According to r2SCAN on HSE06 geometries, N on O's site next to Y on Ge's site in alpha-quartz GeO2 (space group P3121) (charge 0, spin 1, about C1 symmetry, nucleus: Ge with 3 O at 1.74 Å and 1 N at 1.87 Å, 1.87 Å from the atom with the most spin) has an e²qQ/h of ⁷³Ge of -13.8 MHz and a spin-up minus spin-down electron count in the atom's Voronoi cell of -0.001 electrons.

At the DD-PBE0 on HSE06 geometries level, the (O_i–Ge_Ga) defect complex in β-Ga2O3 (charge 0, spin 1/2, on the Ga site with 4 O at a mean 1.84 Å, about C1 symmetry, nucleus: Ge with 5 O at 1.79 to 1.88 Å, part of the defect, 1.88 Å from the atom with the most spin) (remark: this charge is never the stable one) shows an e²qQ/h of ⁷³Ge of -23.4 MHz and a spin-up minus spin-down electron count in the atom's Voronoi cell of -0.002 electrons.